Computed values

YCI, Sc replacing Y in a sheet, 1 in 8
functional: PBE
substitution energy: 0.5 eV

Cu3Zn(11-20) slab (No. 166), 6.4 Å film
functional: LDA
specific surface energy: 1.9 J m⁻²

Zn3CdCl8 (R-3m), neutral Cd-on-Zn antisite, 24-atom cell
functional: PBEsol+D3(BJ)
calculated max. energy gap near E_F: 3.746 eV
calculated gap between the highest occupied and lowest unoccupied levels: 3.746 eV

WCu5 (P6322), (10-10) surface, 3.9 Å film
functional: PBE
remark: doubtful: it includes the strain energy of another functional's geometry
specific surface energy: 1.7 J m⁻²

zinc silicon nitride (No. 160), Al replacing Zn, under +0.8% of biaxial strain in the (0001) plane (on the ordered crystal's own axes), 1 in 7
functional: PBE+D3(BJ)
a-axis lattice constant: 3.084 angstrom
c lattice constant: 15.37 angstrom
avg. dopant–NN distance (4 neighbors): 1.868 angstrom
volumetric strain based on volume per atom: -0.858 %

InGa2Al3N6 (No. 156), neutral Al interstitial, 48-atom cell
functional: PBE
net magnetic moment of the simulation cell (spin only): 1 μ_B
maximum local spin moment: 0.103 μ_B

Ag2CuSn(0 1 0) slab (No. 11), 6.9 Å film
functional: PBEsol
mean nearest-neighbour distance: 2.728 angstrom
film thickness measured between the outermost atomic centers: 4.968 angstrom
minimum interatomic distance: 2.642 angstrom

ordered H2Mg0.5Cd0.5O2 (No. 12), ultrathin sheet, 2 layers
functional: r²SCAN+D4
CBM effective mass: 0.47 m0